First-principles data

Calculations on the MgCu4Sn(110) surface (F-43m) (terminated by 2 Cu, with MgCu2Sn beneath) with r²SCAN yield a vacuum work function of 4.11 eV.
With r²SCAN, we obtain for the (110) surface of Heusler Au2ZrIn (Fm-3m) (ending in Au2ZrIn over Au2ZrIn) a vacuum work function of 4.57 eV.
Calculations on the Ba12Ga3O4(211) surface (Im-3) (Ba-terminated, with Ba2Ga2O2 beneath) with r2SCAN+rVV10 yield a vacuum work function of 2.37 eV.
With r²SCAN, we obtain for the SrPdAu4(10-10) surface (P-6m2) (Au-terminated, with 2 Au beneath) a vacuum work function of 4.99 eV.